Simulation summary

At the DFT (r2SCAN) level, La(SeO4)Cl [No. 12] shows an average Bader volume per La atom of 18.7 Å^3, an average Bader volume per Se atom of 8.2 Å^3, an average Bader volume per Cl atom of 31.4 Å^3 and an average Bader volume per O atom of 16.6 Å^3.

According to DFT (r2SCAN), Pd2Ga3 [P-3m1] has a formation energy of -0.5 eV/atom.

According to r2SCAN shifted to the HSE06 gap, Li5PuSe4 [No. 71] has a direct optical absorption onset E_onset at 1 μm⁻¹ of 3.37 eV, a calculated optical absorption onset relative to Eg of 0.53 eV, a direct optical absorption onset E_onset at 10 μm⁻¹ of 4.04 eV, an α_direct at λ = 589 nm of 0.00 per μm and an ideal solar cell efficiency η (thickness L = 0.5 μm, direct absorption) of 2.5 %.

At the DFT (r2SCAN) level, LaAg4ZnAl2 [No. 166] shows a real part of the dielectric function at 633 nm of -6.7 and a dielectric loss factor ε″ at 633 nm wavelength of 13.

According to r2SCAN+rVV10, La4Sb2AsSe [No. 10] has an average net Bader charge per La atom of 1.61 e, an average net Bader charge per Sb atom of -1.63 e, an average net Bader charge per As atom of -1.75 e and an average net Bader charge per Se atom of -1.42 e.

At the DFT (r2SCAN) level, Ba2Au4Zn3Ge [P-4m2] shows a size of the Ge NMR quadrupolar coupling CQ of 21.5 MHz and a maximum germanium nuclear quadrupole resonance (NQR) frequency of 3.59 MHz.

At the DFT (r2SCAN) level, La3AgAl2 [P4/mmm] shows a D(EF) of 0.56 per eV per atom.

According to r2SCAN+rVV10, CrIrTe [No. 63] has a slope of ln(magnetic moment) vs. ln(volume) of 0.39 and a modulus of hydrostatic compression of 38.6 GPa.

According to r2SCAN+rVV10, Rb2MgPa2Te6 [No. 12] has an E_hull of 30 meV/atom, a crystal binding energy relative to isolated atoms of 4.07 eV/atom, a density of 5.41 g/cm³ and a formation enthalpy with spin-orbit coupling of -1.134 eV/atom.

According to r2SCAN+rVV10, RbLiScBr5 [No. 15] has a number of 4p electrons per rubidium atom in filled states of 6.0, a DOS-weighted average of E − E_VBM over occupied Rb 4p states of -8.88 eV, a number of 3d electrons per scandium atom in filled states of 1.5, a number of 4p electrons per bromine atom in filled states of 5.6 and a DOS-weighted average of E − E_VBM over occupied Br 4p states of -1.22 eV.

At the DFT (r2SCAN) level, LaIr2GaSi [No. 129] shows a bandgap calculated with spin–orbit coupling (SOC) of 0.00 eV.

At the r2SCAN+rVV10 level, SrGeS2 [No. 12] shows an average volume per atom of 28 Å³ per atom.